DFT results

Q: What does PET-MAD-S 1.6+D3(BJ) (machine-learned potential) give for a (010)-oriented surface of ordered Ge0.5Si0.5O2 (Cmmm, no. 65) (12.3 Å thin film)?
A: The surface formation energy is 1.47 J/m^2.

Q: What does LAK give for InAl2AsSb2 (I-4m2)?
A: The theoretical VBM–CBM gap is 1.12 eV.

Task: estimate the r²SCAN result for a neutral Ga vacancy (next to 4 As) in Ga2AlAs2Sb (Imm2) (30-atom cell) (remark: doubtful: the moment doesn't fit the electron count, so bands are partly filled on this k-mesh).
Answer: net spin magnetic moment per cell 0.852 μ_B and largest single-site spin moment (m_max) 0.053 μ_B

Task: estimate the LAK result for a (10-10)-oriented surface of Pb6S5Se (P-3m1, no. 164) (7.4 Å thin film).
Answer: electron affinity (EA) 3.98 eV

Task: estimate the r²SCAN result for a (010)-oriented surface of WZrSi2 (Pmc2_1, no. 26) (5.0 Å thin film).
Answer: ⟨d_NN⟩ 2.497 Å, height difference between the highest and lowest nuclei in the film 4.325 Å and shortest interatomic distance 2.362 Å

Q: What does vdW-DF-cx give for ordered Hf0.5Ti0.5Si (Pmn2_1, no. 31)?
A: The average DOS within approximately ±0.2 eV of the Fermi level is 0.264 states/eV per atom.

Q: What does GGA-PBE give for neutral Ge on the W site (Ge(W)) in W2Ge3 (I4/mmm, no. 139) (calculated in a cell of 25 atoms)?
A: The average DOS within approximately ±0.4 eV of the Fermi level is 0.522 states/eV per atom.

Q: What does GGA-PBEsol give for neutral Ni on the Al site (Ni(Al)) (next to 10 Al and 2 Ni) in NiAl5 (P2/m, no. 10) (Al-rich limit, 36-atom supercell)?
A: The energy of formation is -0.08 eV.

Q: What does GGA-PBE give for a Sb substitutional on Te (Sb(Te)) in coloradoite (HgTe) (12.5% Sb doping)?
A: The theoretical HOMO-LUMO energy gap ΔE_HL is 0.000 eV.

Q: What does optB88-vdW give for a 2D sheet of 2H-WTe2 (P6_3/mmc, no. 194) (thickness of 3 layers)?
A: The average electron effective mass is 0.46 m₀.

Task: estimate the GGA-PBEsol result for a neutral As monovacancy (V(As)) in ordered AlAs0.5P0.5 (P-4m2, no. 115) (calculated in a cell of 32 atoms).
Answer: net spin magnetic moment per cell 0.926 μ_B and largest single-site spin moment (m_max) 0.043 μ_B

Q: What does rev-vdW-DF2 give for a 2D sheet of BN (Fmm2, no. 42) (thickness of 5 layers) (remark: doubtful)?
A: The average electron effective mass is 0.54 m₀.

Q: What does r²SCAN give for a (110)-oriented surface of YSc3InN5 (I4mm, no. 107) (9.2 Å thin film)?
A: The electron affinity (EA) is 2.50 eV.

Q: What does GGA-PBE give for a (010)-oriented surface of ordered CdS0.6Se0.4 (Cm, no. 8) (4.3 Å thin film)?
A: The ⟨d_NN⟩ is 2.506 Å, the height difference between the highest and lowest nuclei in the film is 2.804 Å and the shortest interatomic distance is 2.476 Å.

Q: What does GGA-PBE give for AlIn2GaO6 (R3, no. 146)?
A: The hole effective mass m_h* harmonically averaged over directions is 1.663 m₀, the Hill shear modulus is 79.18 GPa, the Young's modulus (Voigt–Reuss–Hill average) is 204.3 GPa, the elastic stiffness c11 is 320.2 GPa, the elastic stiffness c12 is 142.1 GPa and the elastic stiffness c13 is 85.59 GPa.

Q: What does r²SCAN give for a (110)-oriented surface of LiIn (Pm-3m, no. 221) (14.2 Å thin film)?
A: The surface formation energy is 0.43 J/m^2.